Computed values

When the (0001) Co₂Ni surface (P-3m1) (6.0-Å-thick slab) is calculated with vdW-DF2, the vacuum work function is 5.1 eV.

We ran r²SCAN+rVV10 on the (111) PdRu₃ surface (Pm-3m) (13.1-Å-thick slab) and found that its vacuum work function is 5.1 eV.

We ran PBEsol on the (11-20) surface of Si2CGe (P3m1) (8.7 Å film) and found that its vacuum work function is 4.9 eV.

When the (100) V₂Al₅ surface (P4/mbm) (9.0-Å-thick slab) is calculated with PBE, the vacuum work function is 3.9 eV.